Cu(111) [Fm-3m] deposited on NbO(100) [Pm-3m] | r²SCAN+rVV10 | work per unit area to separate the interface into two free surfaces 3.29 J m-2 | shortest interfacial contact distance 2.56 Å | contact potential difference Φ(Cu) − Φ(NbO) 1.61 eV